Relaxed structures from a DFT study of a Ge vacancy near the interface of SiO2 on Si0.5Ge0.5(001) strained to Si

They can include metastable forms and reference structures, such as a clean host or a free molecule. Learned potentials proposed many of the starting structures, and made any amorphous part.

A periodic cell (Ge43H6O69Si89, charge -4), relaxed in r2SCAN:
207
Lattice="10.8886 0 0 0 10.8886 0 0.5626 0.159 30.5215" pbc="T T T"
O 2.863 8.157 0.106
O 8.39 2.664 0.217
Si 1.697 7.094 0.623
Si 4.391 4.142 0.667
Si 3.925 9.311 0.657
Si 1.344 1.252 0.755
Si 7.291 1.562 0.787
Si 7.511 7.368 0.798
Si 9.125 9.118 0.767
Si 9.44 3.769 0.874
Si 2.793 5.387 1.878
Si 8.313 5.479 2
Ge 0.126 8.239 1.977
Ge 5.618 8.236 1.955
Si 2.812 10.861 2.027
Ge 5.727 2.808 2.064
Si 8.267 10.819 2.124
Ge 0.092 2.611 2.203
Ge 4.211 6.753 3.319
Ge 4.226 1.383 3.367
Si 1.546 4.056 3.402
Ge 9.714 6.773 3.442
Si 7.051 4.142 3.486
Si 1.495 9.533 3.454
Si 6.892 9.539 3.498
Ge 9.598 1.25 3.592
Si 2.9 2.75 4.794
Ge 5.572 5.412 4.846
Si 2.879 8.149 4.756
Si 8.307 8.182 4.796
Si 8.308 2.756 4.885
Ge 0.171 5.361 4.859
Ge 0.146 10.788 4.946
Ge 5.536 10.873 4.885
Ge 1.565 1.36 6.238
Ge 1.575 6.782 6.233
Ge 6.989 6.817 6.242
Si 4.164 9.476 6.235
Ge 6.963 1.369 6.28
Si 9.659 4.044 6.282
Si 4.204 4.059 6.257
Si 9.613 9.455 6.289
Si 8.304 5.386 7.638
Si 2.845 10.816 7.639
Ge 0.166 2.717 7.681
Ge 5.581 2.746 7.69
Si 2.877 5.393 7.667
Ge 0.151 8.139 7.66
Ge 5.582 8.191 7.658
Si 8.29 10.829 7.664
Ge 4.183 1.304 9.037
Ge 9.631 1.329 9.077
Si 1.565 4.04 9.079
Si 6.999 4.078 9.077
Ge 9.66 6.734 9.064
Ge 4.222 6.77 9.092
Si 1.513 9.494 9.073
Si 6.951 9.523 9.087
Si 8.287 8.126 10.429
Si 2.928 2.724 10.48
Si 8.271 2.703 10.497
Ge 5.57 5.314 10.529
Ge 11.046 5.339 10.492
Si 2.877 8.185 10.482
Ge 11.025 10.826 10.498
Ge 5.61 10.918 10.504
Si 9.566 9.482 11.832
Ge 1.593 1.32 11.873
Si 9.633 4.036 11.908
Ge 1.61 6.699 11.88
Ge 7.002 6.74 11.895
Si 4.171 9.589 11.875
Ge 6.677 1.665 11.997
Si 4.442 3.752 11.975
Si 8.131 10.889 13.134
Ge 10.977 8.088 13.223
Ge 5.587 8.225 13.192
Ge 11.087 2.71 13.266
Si 3.045 5.248 13.256
Si 8.253 5.295 13.361
Si 2.952 10.951 13.391
Ge 9.586 1.241 14.492
Si 1.493 9.455 14.514
Ge 4.423 1.731 14.566
Si 6.785 3.921 14.612
Ge 4.3 6.798 14.625
Si 1.637 4.034 14.681
Ge 9.605 6.732 14.719
Si 6.898 9.569 14.65
Si 10.932 10.698 15.825
Si 8.353 2.706 15.913
Si 2.828 8.167 15.935
Si 8.244 8.226 16.049
Ge 5.598 0.126 16.072
Ge 11.147 5.392 16.059
Ge 5.878 5.622 16.076
Si 3.084 2.926 16.226
O 1.052 0.843 16.603
Si 10.087 3.606 17.201
Si 4.23 4.608 17.33
Si 4.019 9.655 17.279
Si 9.419 9.745 17.324
Si 7.341 1.183 17.363
Si 1.851 6.587 17.362
Si 0.81 2.01 17.69
O 2.315 2.611 17.743
Ge 6.915 7.179 17.754
O 3.077 5.65 17.927
O 8.418 10.93 17.91
H 3.079 10.538 18.03
H 9.675 3.999 18.567
O 6.834 2.026 18.7
O 5.012 4.009 18.662
O 1.123 7.214 18.7
O 9.992 8.97 18.681
Si 5.35 8.587 18.834
O 11.207 1.237 19.05
Si 6.336 3.417 19.348
Si 10.643 7.674 19.399
O 7.556 4.494 19.464
O 9.609 6.416 19.478
Si 8.01 6.063 19.621
O 5.935 9.868 19.745
O 4.737 7.58 20.026
Si 10.915 1.253 20.613
O 5.879 3.088 20.87
O 11.053 8.142 20.913
O 9.327 1.194 21.006
O 0.659 2.606 21.215
O 7.776 6.363 21.247
Si 5.637 10.415 21.226
O 4.634 0.791 21.323
O 0.69 10.795 21.255
O 3.269 2.99 21.502
Si 4.573 7.691 21.62
Si 4.731 2.358 21.714
O 1.598 4.975 21.912
Si 10.926 9.439 21.854
O 7.027 10.912 21.878
O 3.05 7.286 22.014
Si 8.591 0.256 22.107
Si 1.796 3.354 22.062
O 4.943 9.209 22.08
O 9.344 9.711 22.127
O 5.524 6.681 22.457
Si 7.029 6.135 22.655
Si 2.34 6.086 22.82
O 7.007 4.573 23.132
O 5.205 2.561 23.262
O 0.774 9.167 23.267
O 8.758 0.951 23.557
O 1.568 2.843 23.582
O 3.477 5.257 23.625
O 1.338 6.696 23.931
O 7.695 6.974 23.886
Si 6.216 3.521 24.083
H 2.03 3.27 24.31
Si 0.663 8.072 24.439
O 10.018 7.758 24.757
O 7.218 2.574 24.928
Si 8.107 1.221 24.999
O 5.361 4.383 25.16
Si 3.938 5.135 25.157
Si 8.582 7.23 25.213
O 7.202 10.823 25.443
O 2.77 4.227 25.831
O 4.06 6.596 25.819
O 1.371 8.625 25.765
O 9.34 1.469 26.014
O 8.743 5.834 26.033
O 7.965 8.384 26.181
O 5.449 8.849 26.22
H 2.84 10.597 26.334
Si 6.893 9.575 26.445
O 0.785 2.701 26.665
Si 4.558 7.676 26.924
Si 2.147 9.447 26.925
Si 2.059 3.579 27.137
Si 10.178 2.251 27.152
O 9.378 3.629 27.48
Si 8.994 5.21 27.514
O 3.254 8.412 27.543
O 3.153 2.631 27.844
O 5.315 4.168 27.913
O 6.929 10.187 27.943
O 5.424 6.845 28.014
O 1.09 9.977 28.02
O 1.641 4.789 28.103
O 5.401 1.454 28.24
O 10.216 6.043 28.199
O 7.617 5.373 28.331
O 10.363 1.194 28.361
Si 4.607 2.832 28.534
Si 6.033 5.46 28.619
Si 6.17 0.245 29.032
Si 0.6 5.541 29.098
Si 11.048 10.784 29.086
O 9.95 9.768 29.695
O 1.423 6.736 29.794
O 5.101 10.223 29.83
H 7.758 7.277 29.89
O 7.255 0.954 29.976
O 4.475 3.133 30.107
O 10.915 4.464 30.131
O 5.75 5.392 30.206
O 1.033 0.377 30.334
H 2.492 2.346 30.316

A periodic cell (Ge43H6O69Si89, charge -3, net moment 1 μB), relaxed in r2SCAN:
207
Lattice="10.8886 0 0 0 10.8886 0 0.5626 0.159 30.5215" pbc="T T T"
O 2.865 8.146 0.118
O 8.384 2.657 0.233
Si 1.696 7.079 0.614
Si 3.93 9.304 0.649
Si 1.337 1.236 0.743
Si 4.398 4.135 0.659
Si 7.285 1.546 0.782
Si 7.511 7.349 0.788
Si 9.134 9.104 0.762
Si 9.445 3.764 0.863
Si 2.798 5.378 1.879
Si 8.317 5.476 2.005
Ge 0.134 8.225 1.977
Ge 5.62 8.221 1.954
Si 2.814 10.854 2.024
Ge 5.726 2.794 2.067
Si 8.27 10.81 2.123
Ge 0.098 2.608 2.196
Ge 4.212 6.743 3.319
Ge 4.225 1.37 3.375
Si 1.546 4.052 3.404
Ge 9.718 6.769 3.444
Si 7.043 4.138 3.491
Si 1.496 9.527 3.453
Si 6.887 9.534 3.496
Ge 9.606 1.244 3.582
Si 2.898 2.743 4.801
Ge 5.569 5.41 4.85
Si 2.881 8.142 4.758
Si 8.31 8.177 4.799
Si 8.321 2.748 4.883
Ge 0.181 5.363 4.861
Ge 0.145 10.785 4.942
Ge 5.537 10.866 4.891
Ge 1.557 1.354 6.239
Ge 1.58 6.78 6.239
Ge 6.991 6.812 6.239
Si 4.164 9.463 6.239
Ge 6.967 1.367 6.274
Si 9.677 4.042 6.282
Si 4.205 4.055 6.258
Si 9.617 9.454 6.289
Si 8.321 5.395 7.63
Si 2.837 10.805 7.632
Ge 0.176 2.715 7.696
Ge 5.588 2.744 7.687
Si 2.882 5.388 7.674
Ge 0.155 8.138 7.663
Ge 5.581 8.172 7.67
Si 8.295 10.831 7.664
Ge 4.176 1.296 9.015
Ge 9.636 1.321 9.085
Si 1.579 4.039 9.099
Si 7.011 4.089 9.06
Ge 4.225 6.748 9.114
Ge 9.669 6.738 9.071
Si 1.516 9.486 9.078
Si 6.956 9.518 9.081
Si 8.29 8.13 10.433
Si 2.946 2.701 10.489
Si 8.288 2.729 10.483
Ge 5.589 5.294 10.546
Ge 11.054 5.341 10.501
Si 2.88 8.175 10.49
Ge 11.028 10.821 10.502
Ge 5.586 10.899 10.478
Si 9.549 9.505 11.835
Ge 1.59 1.315 11.877
Ge 6.647 1.685 11.911
Si 9.639 4.046 11.919
Ge 1.63 6.682 11.892
Ge 7.008 6.745 11.9
Si 4.166 9.585 11.882
Si 4.508 3.673 11.996
Si 8.096 10.934 13.145
Ge 10.972 8.093 13.228
Ge 5.588 8.227 13.194
Ge 11.091 2.713 13.269
Si 3.09 5.212 13.281
Si 8.262 5.311 13.371
Si 2.942 10.945 13.395
Ge 9.574 1.263 14.495
Si 1.485 9.457 14.521
Ge 4.389 1.732 14.572
Si 6.798 3.958 14.642
Ge 4.308 6.802 14.634
Si 1.638 4.032 14.69
Ge 9.608 6.746 14.73
Si 6.886 9.582 14.652
Si 10.922 10.71 15.823
Si 8.359 2.728 15.93
Si 2.828 8.172 15.936
Ge 5.591 0.142 16.069
Ge 11.151 5.402 16.06
Ge 5.877 5.644 16.103
Si 8.242 8.245 16.05
Si 3.078 2.932 16.24
O 1.039 0.873 16.575
Si 10.095 3.623 17.216
Si 4.227 4.614 17.344
Si 4.012 9.668 17.275
Si 9.416 9.761 17.33
Si 7.334 1.2 17.367
Si 1.85 6.597 17.367
Si 0.808 2.013 17.696
O 2.32 2.601 17.751
Ge 6.918 7.198 17.761
O 3.071 5.655 17.93
O 8.406 10.942 17.904
H 3.059 10.548 18.014
H 9.685 4.024 18.578
O 6.824 2.034 18.702
O 5.006 4.013 18.671
O 1.119 7.232 18.694
O 9.987 8.982 18.68
Si 5.344 8.603 18.837
O 11.2 1.22 19.039
Si 6.334 3.426 19.357
O 7.554 4.504 19.447
Si 10.641 7.687 19.402
O 9.609 6.428 19.469
Si 8.013 6.069 19.623
O 5.933 9.882 19.737
O 4.732 7.593 20.02
Si 10.92 1.257 20.608
O 5.885 3.101 20.878
O 11.053 8.153 20.912
O 9.333 1.208 21.004
O 0.673 2.619 21.18
O 7.779 6.361 21.244
Si 5.639 10.428 21.222
O 4.635 0.802 21.315
O 0.694 10.803 21.257
O 3.276 3.004 21.501
Si 4.574 7.7 21.619
Si 4.733 2.367 21.717
O 1.602 4.987 21.899
Si 10.927 9.449 21.856
O 7.031 10.929 21.866
Si 1.797 3.366 22.047
O 3.053 7.296 22.013
Si 8.594 0.268 22.104
O 4.951 9.218 22.073
O 9.344 9.721 22.119
O 5.528 6.687 22.447
Si 7.03 6.137 22.655
Si 2.342 6.093 22.816
O 7.006 4.577 23.134
O 5.208 2.561 23.265
O 0.768 9.172 23.271
O 8.757 0.955 23.557
O 1.549 2.85 23.561
O 3.478 5.261 23.621
O 1.34 6.7 23.927
O 7.7 6.978 23.881
Si 6.218 3.524 24.086
H 2.018 3.261 24.294
Si 0.664 8.072 24.44
O 10.023 7.753 24.769
O 7.22 2.577 24.932
Si 8.102 1.22 24.998
O 5.361 4.385 25.162
Si 3.935 5.131 25.153
Si 8.582 7.229 25.211
O 7.194 10.822 25.437
O 2.771 4.213 25.823
O 4.051 6.588 25.828
O 1.377 8.626 25.765
O 9.331 1.457 26.022
O 8.734 5.83 26.032
O 7.961 8.381 26.178
O 5.444 8.844 26.218
Si 6.888 9.572 26.435
H 2.836 10.603 26.351
O 0.782 2.689 26.66
Si 4.554 7.672 26.924
Si 2.147 9.443 26.928
Si 10.175 2.243 27.15
Si 2.055 3.572 27.126
O 9.382 3.625 27.482
Si 8.989 5.203 27.509
O 3.254 8.41 27.551
O 3.143 2.628 27.851
O 5.306 4.165 27.916
O 6.925 10.182 27.937
O 5.424 6.844 28.017
O 1.085 9.962 28.028
O 1.632 4.786 28.087
O 5.396 1.452 28.243
O 10.205 6.041 28.202
O 7.614 5.36 28.334
O 10.364 1.191 28.367
Si 4.598 2.829 28.532
Si 6.031 5.456 28.613
Si 6.167 0.239 29.021
Si 0.596 5.534 29.083
Si 11.04 10.774 29.082
O 9.937 9.76 29.695
O 1.421 6.724 29.791
O 5.102 10.216 29.828
H 7.765 7.267 29.879
O 7.252 0.941 29.974
O 4.47 3.126 30.111
O 10.917 4.457 30.125
O 5.753 5.387 30.206
O 1.014 0.352 30.348
H 2.486 2.318 30.295

A periodic cell (Ge43H6O69Si89, charge -2), relaxed in r2SCAN:
207
Lattice="10.8886 0 0 0 10.8886 0 0.5626 0.159 30.5215" pbc="T T T"
O 2.828 8.185 0.143
O 8.337 2.69 0.264
Si 1.664 7.104 0.616
Si 3.902 9.343 0.649
Si 1.29 1.271 0.735
Si 4.377 4.167 0.66
Si 7.248 1.563 0.797
Si 7.471 7.382 0.788
Si 9.116 9.134 0.78
Si 9.406 3.803 0.866
Si 2.771 5.419 1.896
Si 2.778 0.015 2.028
Si 8.277 5.522 2.022
Ge 0.112 8.251 1.995
Ge 5.584 8.256 1.972
Ge 5.686 2.82 2.086
Ge 0.057 2.648 2.205
Si 8.246 10.848 2.154
Ge 4.165 6.801 3.349
Ge 4.173 1.416 3.398
Si 1.488 4.107 3.422
Si 6.98 4.195 3.508
Ge 9.675 6.817 3.461
Si 1.456 9.581 3.462
Si 6.836 9.585 3.52
Ge 9.571 1.299 3.609
Si 2.843 2.8 4.827
Si 2.839 8.22 4.797
Si 8.264 8.22 4.826
Ge 5.489 0.042 4.915
Si 8.271 2.802 4.906
Ge 0.124 5.418 4.893
Ge 5.515 5.468 4.875
Ge 0.112 10.84 4.963
Ge 1.538 6.833 6.248
Ge 1.503 1.42 6.268
Ge 6.906 1.438 6.303
Si 4.152 4.113 6.283
Si 9.6 4.105 6.32
Ge 6.933 6.865 6.265
Si 9.573 9.515 6.301
Si 4.11 9.57 6.29
Si 2.81 0.058 7.716
Ge 5.535 2.818 7.733
Ge 11.001 2.779 7.709
Si 8.213 5.433 7.694
Si 2.835 5.451 7.696
Ge 5.53 8.246 7.679
Ge 11.002 8.192 7.66
Si 8.247 10.9 7.675
Ge 9.601 6.803 9.05
Ge 9.568 1.391 9.105
Si 1.509 4.095 9.105
Ge 4.206 6.812 9.116
Si 1.471 9.557 9.061
Si 6.897 9.605 9.09
Ge 4.1 1.506 9.17
Si 6.853 4.176 9.185
Si 8.246 8.191 10.406
Ge 5.499 0.066 10.498
Si 8.235 2.807 10.516
Ge 11.008 5.435 10.464
Si 2.811 8.212 10.451
Ge 10.977 10.858 10.478
Si 2.867 2.974 10.682
Ge 5.336 5.33 10.717
Ge 1.544 1.354 11.825
Ge 1.756 6.572 11.846
Ge 6.959 6.789 11.831
Si 9.577 9.475 11.807
Ge 6.766 1.548 11.946
Si 9.669 4.07 11.895
Si 4.158 9.55 11.866
Si 3.542 4.553 12.636
Ge 11.055 8.044 13.123
Ge 5.556 8.185 13.212
Si 8.159 10.832 13.165
Ge 11.08 2.697 13.268
Si 8.317 5.409 13.266
Si 2.869 10.894 13.309
Si 5.352 2.992 13.421
Si 1.851 4.005 14.419
Ge 4.226 6.556 14.393
Ge 9.61 1.205 14.484
Si 1.499 9.392 14.516
Si 6.916 9.488 14.647
Si 6.988 4.121 14.724
Ge 9.703 6.75 14.683
Ge 4.227 1.384 14.813
Ge 0.429 5.337 15.838
Si 2.89 8.034 15.809
Si 10.964 10.666 15.825
Si 8.382 2.638 15.919
Si 8.312 8.188 16.039
Ge 5.834 5.737 16.066
Si 3.068 2.957 16.192
Ge 5.662 10.85 16.158
O 1.087 0.828 16.575
Si 10.161 3.638 17.048
Si 4.015 9.49 17.246
Si 4.29 4.582 17.312
Si 1.889 6.528 17.292
Si 9.46 9.717 17.324
Si 7.356 1.144 17.399
Si 0.808 2.006 17.647
O 2.307 2.637 17.679
Ge 6.989 7.149 17.754
O 3.106 5.593 17.89
H 3.041 10.392 17.931
O 8.452 10.902 17.897
H 9.784 4.196 18.364
O 5.084 3.971 18.616
O 1.122 7.156 18.602
O 6.861 1.975 18.73
O 10.021 8.935 18.668
Si 5.372 8.521 18.834
O 11.197 1.274 19.014
Si 6.386 3.389 19.356
O 7.631 4.439 19.434
Si 10.688 7.638 19.376
O 9.648 6.39 19.492
Si 8.058 6.011 19.63
O 5.927 9.842 19.69
O 4.791 7.518 20.026
Si 10.936 1.258 20.592
O 5.9 3.106 20.869
O 11.137 8.128 20.867
O 9.352 1.199 20.994
O 0.692 2.606 21.186
O 7.774 6.318 21.232
Si 5.651 10.409 21.177
O 0.718 10.787 21.194
O 4.665 0.797 21.264
O 3.293 2.996 21.481
Si 4.596 7.676 21.621
Si 4.749 2.355 21.699
Si 10.962 9.429 21.804
O 7.054 10.891 21.807
O 1.613 4.974 21.912
O 3.072 7.275 21.999
O 4.95 9.21 22.032
O 9.372 9.686 22.04
Si 8.613 0.23 22.07
Si 1.819 3.353 22.051
O 5.55 6.695 22.48
Si 7.047 6.124 22.661
Si 2.352 6.088 22.821
O 7.007 4.569 23.144
O 5.219 2.538 23.247
O 0.773 9.17 23.235
O 8.761 0.885 23.541
O 1.591 2.824 23.562
O 3.487 5.259 23.63
O 1.353 6.713 23.924
O 7.746 6.976 23.861
Si 6.219 3.502 24.08
H 2.038 3.251 24.299
Si 0.677 8.092 24.426
O 10.041 7.775 24.791
O 7.236 2.553 24.904
Si 8.114 1.196 24.977
O 5.353 4.343 25.166
Si 3.943 5.121 25.162
Si 8.597 7.235 25.209
O 7.197 10.815 25.444
O 1.401 8.674 25.733
O 2.762 4.228 25.837
O 4.077 6.577 25.836
O 9.346 1.457 25.995
O 8.733 5.831 26.024
O 7.951 8.374 26.178
O 5.434 8.853 26.229
Si 6.883 9.57 26.441
H 2.837 10.636 26.421
O 0.774 2.702 26.67
Si 4.547 7.677 26.93
Si 2.14 9.454 26.94
Si 10.165 2.247 27.137
Si 2.048 3.581 27.136
O 9.363 3.623 27.479
Si 8.98 5.205 27.5
O 3.237 8.401 27.551
O 3.138 2.634 27.857
O 5.297 4.186 27.93
O 6.915 10.19 27.944
O 5.417 6.865 28.039
O 1.052 9.938 28.04
O 1.631 4.785 28.117
O 10.2 6.046 28.187
O 5.399 1.48 28.262
O 7.612 5.378 28.338
O 10.343 1.191 28.357
Si 4.587 2.85 28.541
Si 6.028 5.475 28.619
Si 6.156 0.251 29.022
Si 0.58 5.548 29.081
Si 11.016 10.778 29.078
O 9.903 9.786 29.717
O 1.393 6.745 29.798
O 5.076 10.237 29.825
H 7.733 7.32 29.874
O 7.236 0.932 30
O 4.439 3.157 30.121
O 10.878 4.488 30.132
O 5.753 5.406 30.217
O 0.995 0.368 30.342
H 2.429 2.37 30.295

A periodic cell (Ge43H6O69Si89, charge -1, net moment 1 μB), relaxed in r2SCAN:
207
Lattice="10.8886 0 0 0 10.8886 0 0.5626 0.159 30.5215" pbc="T T T"
O 2.852 8.146 0.137
O 8.364 2.659 0.255
Si 4.387 4.134 0.637
Si 1.681 7.071 0.595
Si 3.924 9.307 0.635
Si 1.308 1.226 0.718
Si 9.127 9.092 0.749
Si 7.267 1.534 0.769
Si 9.434 3.771 0.847
Si 7.491 7.335 0.766
Si 2.79 5.378 1.872
Ge 5.609 8.213 1.949
Si 8.301 5.482 2.006
Ge 0.126 8.217 1.969
Si 2.8 10.862 2.014
Ge 5.705 2.786 2.059
Si 8.263 10.809 2.117
Ge 0.092 2.619 2.182
Ge 4.196 6.743 3.313
Ge 4.207 1.371 3.376
Si 1.527 4.065 3.401
Ge 9.704 6.777 3.438
Si 1.478 9.535 3.439
Si 7.009 4.144 3.484
Si 6.867 9.541 3.489
Ge 9.603 1.249 3.563
Si 2.864 8.15 4.748
Si 2.873 2.747 4.806
Ge 5.546 5.418 4.847
Si 8.296 8.183 4.801
Si 8.311 2.748 4.868
Ge 0.17 5.38 4.857
Ge 0.128 10.792 4.933
Ge 5.523 10.878 4.887
Ge 1.523 1.361 6.237
Ge 1.56 6.799 6.232
Ge 6.968 6.819 6.229
Si 4.143 9.476 6.225
Ge 6.954 1.377 6.265
Si 4.183 4.066 6.254
Si 9.666 4.052 6.264
Si 9.604 9.467 6.287
Si 8.316 5.414 7.613
Si 2.808 10.809 7.62
Ge 0.144 2.726 7.694
Ge 5.574 2.755 7.676
Si 2.857 5.404 7.668
Ge 5.565 8.189 7.658
Ge 11.028 8.15 7.665
Si 8.285 10.846 7.665
Ge 4.152 1.3 8.986
Si 7.007 4.105 9.032
Ge 9.617 1.329 9.102
Si 1.54 4.062 9.086
Ge 4.195 6.78 9.095
Ge 9.653 6.751 9.07
Si 1.498 9.498 9.082
Si 6.945 9.526 9.072
Si 2.91 2.703 10.445
Si 8.283 8.149 10.435
Ge 5.55 10.895 10.45
Si 8.259 2.752 10.486
Ge 5.611 5.363 10.489
Ge 11.025 5.352 10.508
Si 2.858 8.187 10.502
Ge 11.022 10.836 10.516
Si 9.524 9.534 11.84
Ge 1.587 1.343 11.886
Ge 6.592 1.685 11.869
Si 4.484 3.756 11.852
Si 9.617 4.045 11.93
Ge 1.609 6.685 11.894
Ge 6.998 6.768 11.907
Si 4.167 9.59 11.885
Si 8.05 0.077 13.161
Ge 10.954 8.112 13.238
Ge 5.581 8.236 13.212
Ge 11.071 2.715 13.282
Si 3.099 5.204 13.277
Si 2.977 0.1 13.388
Si 8.22 5.297 13.372
Ge 9.558 1.259 14.505
Si 1.499 9.483 14.53
Ge 4.302 6.798 14.639
Si 1.633 4.029 14.685
Ge 9.591 6.738 14.746
Si 6.886 9.577 14.676
Ge 4.442 1.69 14.754
Si 6.796 3.963 14.772
Si 10.924 10.718 15.839
Si 2.812 8.159 15.937
Si 8.36 2.685 15.986
Ge 11.149 5.394 16.064
Si 8.257 8.252 16.07
Ge 5.846 5.684 16.162
Ge 5.613 10.961 16.169
Si 3.065 2.979 16.272
O 1.034 0.92 16.543
Si 10.09 3.631 17.242
Si 3.978 9.629 17.313
Si 7.338 1.171 17.438
Si 4.22 4.632 17.399
Si 1.83 6.598 17.387
Si 9.438 9.757 17.367
Si 0.801 2.012 17.714
O 2.313 2.61 17.756
Ge 6.939 7.211 17.786
O 8.427 10.929 17.947
O 3.053 5.664 17.956
H 3.017 10.526 18.017
H 9.678 4.055 18.593
O 6.817 2.023 18.743
O 5.003 4 18.694
O 1.108 7.233 18.705
O 9.992 8.971 18.705
Si 5.33 8.587 18.87
O 11.198 1.19 19.031
Si 6.33 3.419 19.398
O 7.55 4.498 19.443
Si 10.64 7.68 19.443
O 9.606 6.422 19.487
Si 8.016 6.055 19.655
O 5.917 9.878 19.736
O 4.738 7.565 20.032
Si 10.926 1.24 20.613
O 5.881 3.107 20.912
O 11.057 8.144 20.942
O 9.339 1.192 21.001
O 0.682 2.612 21.148
Si 5.637 10.422 21.234
O 4.644 0.802 21.32
O 7.76 6.352 21.256
O 0.707 10.79 21.256
O 3.273 2.998 21.509
Si 4.562 7.686 21.637
Si 4.726 2.361 21.746
O 1.591 4.981 21.894
Si 10.939 9.447 21.887
O 7.04 10.902 21.857
Si 1.788 3.36 22.044
O 3.038 7.288 22.009
Si 8.598 0.262 22.113
O 4.941 9.208 22.07
O 9.358 9.722 22.143
O 5.514 6.675 22.46
Si 7.015 6.125 22.676
Si 2.328 6.084 22.818
O 6.997 4.567 23.148
O 5.199 2.549 23.291
O 0.785 9.173 23.296
O 1.521 2.836 23.55
O 8.741 0.97 23.556
O 3.468 5.253 23.618
O 1.332 6.691 23.931
O 7.682 6.978 23.888
Si 6.209 3.518 24.109
H 1.984 3.242 24.29
Si 0.658 8.061 24.454
O 10.01 7.747 24.755
Si 8.09 1.216 25.003
O 7.21 2.574 24.958
O 5.348 4.387 25.175
Si 3.919 5.127 25.152
Si 8.575 7.224 25.212
O 7.185 10.812 25.43
O 2.754 4.204 25.816
O 4.027 6.583 25.833
O 1.35 8.595 25.798
O 9.32 1.44 26.032
O 8.725 5.82 26.026
O 7.958 8.373 26.186
O 5.436 8.833 26.209
H 2.802 10.596 26.344
Si 6.88 9.56 26.424
O 0.768 2.678 26.663
Si 4.542 7.669 26.919
Si 2.133 9.433 26.936
Si 2.043 3.561 27.116
Si 10.162 2.234 27.15
O 9.371 3.616 27.492
Si 8.977 5.194 27.499
O 3.253 8.415 27.562
O 3.132 2.618 27.844
O 5.297 4.16 27.921
O 6.914 10.172 27.93
O 5.412 6.842 28.018
O 1.629 4.772 28.091
O 1.085 9.953 28.056
O 5.39 1.453 28.249
O 10.194 6.037 28.195
O 7.609 5.359 28.338
O 10.353 1.188 28.381
Si 4.583 2.826 28.524
Si 6.024 5.455 28.601
Si 6.159 0.233 29.004
Si 0.586 5.531 29.062
Si 11.017 10.762 29.081
O 9.905 9.744 29.69
O 1.409 6.721 29.782
O 5.094 10.215 29.824
H 7.754 7.265 29.856
O 7.246 0.92 29.973
O 4.439 3.125 30.109
O 10.905 4.465 30.122
H 2.446 2.283 30.24
O 5.75 5.385 30.203
O 0.955 0.323 30.388
